Computed values

At the PET-OMAD-S (machine-learned potential) level, ZrTaIr₂ (No. 123) shows a formation energy per atom of -0.7 eV/atom.
At the PBEsol level, a neutral Ag self-interstitial in Mg₅LaAg₄ (No. 123) (40-atom cell) shows an average DOS within approximately ±0.4 eV of the Fermi level of 0.405 states/eV per atom.